r2SCAN+D3(BJ) run on Sb6S2Te7 [C2/m, #12], iodine substitutional on tellurium (site 2 of 4), 1 in 21 (remark: doubtful: the cells may differ in a second way, such as a distortion that only some of them made, so their differences needn't come from the stated change) finished: substitution energy = -0.09 eV
PET-MAD-S 1.6 (machine-learned potential) run on Y6As2PS3 [P-1, #2], carbon substitutional on sulfur (site 2 of 2), 1 in 9 finished: substitution energy = 3.33 eV
SevenNet-0 (machine-learned potential) run on CdZn4O5 [I-4, #82], nitrogen substitutional on oxygen (next to 1 Cd and 3 Zn), 1 in 15 finished: substitution energy = 4.27 eV
DFT (r2SCAN) run on CdZnS2 [Pmm2, #25], selenium substitutional on sulfur (next to 4 Cd), 1 in 12 finished: substitution energy = 0.22 eV
DFT-LDA run on MoPt2Si3 [Pmc21], Ir substituting for Pt (10-fold site), 1 in 8 (remark: doubtful: it includes the strain energy of another functional's geometry) finished: substitution energy = 0.01 eV
DFT (r2SCAN) run on IrAgBi2O8 [P2/m, #10], tellurium substitutional on bismuth, 1 in 4 (remark: doubtful) finished: substitution energy = -0.32 eV
hybrid DFT (HSE06) run on ZrTaC2 [R-3m, #166], vanadium substitutional on zirconium, 1 in 8 finished: substitution energy = 1.91 eV
DFT (PBEsol) run on BaIn2S2Se2 [Cccm, #66], phosphorus substitutional on sulfur, 1 in 8 finished: substitution energy = 2.47 eV
rMS-RPBEl run on ZrMoN2 [P-6m2, #187], fluorine substitutional on nitrogen (next to 3 Mo and 2 Zr), 1 in 16 (remark: doubtful: it includes the strain energy of another functional's geometry) finished: substitution energy = -2.64 eV
hybrid DFT (HSE06) run on Mg4Pd2Sn5 [P2/m], Ga substituting for Sn (site 2 of 3), 1 in 15 (remark: doubtful) finished: substitution energy = -0.02 eV
optB88-vdW run on Rb2NaTlF6 [Fm-3m], Sn substituting for Tl, 1 in 4 (remark: doubtful: it includes the strain energy of another functional's geometry) finished: substitution energy = -1.83 eV
DFT (PBEsol) run on L10 AuCu [P4/mmm], Mo substituting for Au, 1 in 16 finished: substitution energy = 1.53 eV
r2SCAN+D3(BJ) run on HfTiSe3Te [P2_1/m, #11], tantalum substitutional on titanium, 1 in 4 finished: substitution energy = 1.20 eV
r2SCAN+rVV10 run on rhombohedral Al4C3, arsenic substitutional on carbon (5-fold site), 1 in 27 finished: substitution energy = 3.13 eV
MS2 run on Pb2Sn2Se3Te [Pmmm, #47], bismuth substitutional on tin, 1 in 8 (remark: doubtful: it includes the strain energy of another functional's geometry) finished: substitution energy = 0.61 eV
DFT (r2SCAN) run on YB6 [Pm-3m], W substituting for Y, 1 in 4 finished: substitution energy = 6.09 eV
hybrid DFT (HSE06) run on Ruddlesden-Popper Sr2TiO4 [I4/mmm, #139], cobalt substitutional on titanium, 1 in 5 (remark: doubtful: it includes the strain energy of another functional's geometry) finished: substitution energy = 7.54 eV
SG4 run on Sr3Au2Al7 [C2/m], In substituting for Al (7-fold site), 1 in 21 (remark: doubtful: it includes the strain energy of another functional's geometry) finished: substitution energy = 0.04 eV
MACE-MPA-0 (machine-learned potential) run on thortveitite-type Sc2Ge2O7, lead substitutional on scandium, 1 in 6 finished: substitution energy = 6.66 eV
DFT (r2SCAN) run on MgZnSe2 [Cm], Al substituting for Zn (site 1 of 4), 1 in 8 (remark: doubtful) finished: substitution energy = 1.20 eV
hybrid DFT (HSE06) run on Mg2Si [P-62m], As substituting for Si (site 2 of 2), 1 in 18 (remark: doubtful) finished: substitution energy = -1.48 eV
DFT-LDA run on Ga4Al2P3As3 [Pm, #6], tin substitutional on phosphorus (site 1 of 3), 1 in 6 (remark: doubtful: it includes the strain energy of another functional's geometry) finished: substitution energy = 2.13 eV
r2SCAN+D3(BJ)-ATM run on niggliite (PtSn), sodium substitutional on tin, 1 in 16 finished: substitution energy = 0.82 eV
PET-OMAD-S (machine-learned potential) run on HfSeTe [P3m1, #156], bismuth substitutional on selenium (site 1 of 4), 1 in 16 (remark: doubtful: it includes the strain energy of another functional's geometry) finished: substitution energy = 2.61 eV